With DFT (r2SCAN), we obtain for pyrochlore Yb2V2O7 a volumetric mass density of 7.60 g cm⁻³, a formation energy with respect to competing phases of 36 meV/atom and an E_coh per atom of 6.09 eV atom⁻¹.
In the lab, V2WO6 (P42/mnm) shows a density of 6560 kg/m³, or 6.56 g/cm³. Calculations on inverse trirutile V2WO6 with r2SCAN+U yield a volumetric mass density of 6.61 g cm⁻³ and a formation energy with respect to competing phases of -35 meV/atom.
Calculations on tetragonal Nd5GeS4 in I4/m with r2SCAN+rVV10 yield a volumetric mass density of 6.25 g cm⁻³, a formation energy with respect to competing phases of 1 meV/atom and a N(EF) of 0.36 per eV per atom.
With r2SCANh, we obtain for tetragonal CaCu16Cd7Sn8S32 in I-42m a volumetric mass density of 4.65 g cm⁻³ and a formation energy with respect to competing phases of 10 meV/atom.
Calculations on Ni3O4 in Cmmm with DFT (r2SCAN) yield a volumetric mass density of 5.84 g cm⁻³, a formation energy with respect to competing phases of 10 meV/atom and an E_coh per atom of 4.73 eV atom⁻¹.
With DFT (r2SCAN), we obtain for monoclinic Gd3(BO3)2(OH)3 in Cc a volumetric mass density of 6.30 g cm⁻³, a formation energy with respect to competing phases of 19 meV/atom and an E_coh per atom of 6.13 eV atom⁻¹.
Calculations on tetragonal Ca27(SO)(O2)26 in I4mm with DFT (r2SCAN) yield a volumetric mass density of 3.23 g cm⁻³, a formation energy with respect to competing phases of 196 meV/atom and an E_coh per atom of 4.65 eV atom⁻¹.
With DFT (r2SCAN), we obtain for GdHfN2 in R-3m a volumetric mass density of 11.47 g cm⁻³, a formation energy with respect to competing phases of -28 meV/atom, an E_coh per atom of 6.89 eV atom⁻¹ and a N(EF) of 0.24 per eV per atom.
With r2SCAN+rVV10, we obtain for tetragonal Ba3AlO5 in I4/mcm a volumetric mass density of 5.75 g cm⁻³, a formation energy with respect to competing phases of 48 meV/atom, an E_coh per atom of 5.65 eV atom⁻¹ and a N(EF) of 0.49 per eV per atom.
In the lab, SnO (tetragonal, P4/nmm) shows a density of 6.446 g/cm³ (273 K). Calculations on SnO in Cmce with vdW-DF3-opt2 yield a volumetric mass density of 6.23 g cm⁻³ and a formation energy with respect to competing phases of 121 meV/atom.
Calculations on orthorhombic Mg2Pd2Si in Immm with DFT (r2SCAN) yield a volumetric mass density of 5.67 g cm⁻³, a formation energy with respect to competing phases of 59 meV/atom, an E_coh per atom of 3.84 eV atom⁻¹ and a N(EF) of 0.30 per eV per atom.
With DFT (r2SCAN), we obtain for rhombohedral La4Ti3O12 in R-3 a volumetric mass density of 6.32 g cm⁻³, a formation energy with respect to competing phases of 10 meV/atom and an E_coh per atom of 7.00 eV atom⁻¹.
With r2SCAN+rVV10, we obtain for Y3GaO6 in Cmc21 a volumetric mass density of 5.46 g cm⁻³, a formation energy with respect to competing phases of -2 meV/atom and an E_coh per atom of 6.82 eV atom⁻¹.
Calculations on BiTa63N64 in Fm-3m with DFT (r2SCAN) yield a volumetric mass density of 15.02 g cm⁻³, a formation energy with respect to competing phases of 401 meV/atom, an E_coh per atom of 7.27 eV atom⁻¹ and a N(EF) of 0.28 per eV per atom.
With DFT (r2SCAN), we obtain for tetragonal Ag16Mg8Ge7O28(CO4) in I-4 a volumetric mass density of 5.72 g cm⁻³, a formation energy with respect to competing phases of 70 meV/atom and an E_coh per atom of 4.32 eV atom⁻¹.
With r2SCAN+U+rVV10, we obtain for trigonal In2MoO6 in P321 a volumetric mass density of 6.43 g cm⁻³ and a formation energy with respect to competing phases of 17 meV/atom.
With DFT (r2SCAN), we obtain for Cu2CdSn3S8 in R-3m a volumetric mass density of 4.61 g cm⁻³, a formation energy with respect to competing phases of -6 meV/atom and an E_coh per atom of 3.52 eV atom⁻¹.
With r2SCANh, we obtain for rhombohedral Sn7VO16 in R-3 a volumetric mass density of 7.37 g cm⁻³ and a formation energy with respect to competing phases of 127 meV/atom.
With DFT (r2SCAN), we obtain for La8Hf15NbIr16 in P-4m2 a volumetric mass density of 12.93 g cm⁻³, a formation energy with respect to competing phases of 1 meV/atom, an E_coh per atom of 7.07 eV atom⁻¹ and a N(EF) of 0.76 per eV per atom.
Calculations on cubic GdMn3V4O12 in Im-3 with r2SCAN+U yield a volumetric mass density of 5.78 g cm⁻³ and a formation energy with respect to competing phases of 40 meV/atom.
With DFT (r2SCAN), we obtain for double perovskite LiBa2ReO6 a volumetric mass density of 6.98 g cm⁻³, a formation energy with respect to competing phases of -89 meV/atom and an E_coh per atom of 5.59 eV atom⁻¹.
Calculations on tetragonal Pt5CdP in P4/mmm with DFT (r2SCAN) yield a volumetric mass density of 16.90 g cm⁻³, a formation energy with respect to competing phases of -56 meV/atom, an E_coh per atom of 5.09 eV atom⁻¹ and a N(EF) of 0.40 per eV per atom.
Calculations on BaAs2O6 in C2/c with DFT (r2SCAN) yield a volumetric mass density of 4.96 g cm⁻³, a formation energy with respect to competing phases of 10 meV/atom and an E_coh per atom of 4.66 eV atom⁻¹.
Calculations on monoclinic CsNi2As2 in C2/m with r2SCAN+rVV10 yield a volumetric mass density of 5.87 g cm⁻³, a formation energy with respect to competing phases of -40 meV/atom, an E_coh per atom of 3.82 eV atom⁻¹ and a N(EF) of 0.32 per eV per atom.
Calculations on Y3ReC3 in Cmcm with r2SCAN+rVV10 yield a volumetric mass density of 6.97 g cm⁻³, a formation energy with respect to competing phases of -10 meV/atom, an E_coh per atom of 6.85 eV atom⁻¹ and a N(EF) of 0.39 per eV per atom.
With DFT (r2SCAN), we obtain for monoclinic Ca7Ru16SiO48 in Cm a volumetric mass density of 4.94 g cm⁻³, a formation energy with respect to competing phases of 56 meV/atom and an E_coh per atom of 5.18 eV atom⁻¹.
Calculations on tetragonal ordered GaSb0.5P0.5 in P-4m2 with DFT (r2SCAN) yield a volumetric mass density of 4.99 g cm⁻³, a formation energy with respect to competing phases of 78 meV/atom and an E_coh per atom of 3.20 eV atom⁻¹.
With DFT (r2SCAN), we obtain for Cu7Ag in P4/mmm a volumetric mass density of 9.39 g cm⁻³, a formation energy with respect to competing phases of 50 meV/atom, an E_coh per atom of 3.72 eV atom⁻¹ and a N(EF) of 0.29 per eV per atom.
With r2SCAN+rVV10, we obtain for tetragonal RbTlS4 in P4/nbm a volumetric mass density of 4.59 g cm⁻³, a formation energy with respect to competing phases of 47 meV/atom, an E_coh per atom of 3.08 eV atom⁻¹ and a N(EF) of 0.37 per eV per atom.
Calculations on SnIrSe in P21/c with DFT (r2SCAN) yield a volumetric mass density of 10.59 g cm⁻³, a formation energy with respect to competing phases of 11 meV/atom and an E_coh per atom of 4.74 eV atom⁻¹.
With DFT (r2SCAN), we obtain for cubic Sc32IrSb31 in Im-3m a volumetric mass density of 5.96 g cm⁻³, a formation energy with respect to competing phases of 460 meV/atom, an E_coh per atom of 4.02 eV atom⁻¹ and a N(EF) of 0.80 per eV per atom.
Calculations on orthorhombic CdTi2O5 in Cmcm with DFT (r2SCAN) yield a volumetric mass density of 4.81 g cm⁻³, a formation energy with respect to competing phases of 50 meV/atom and an E_coh per atom of 5.87 eV atom⁻¹.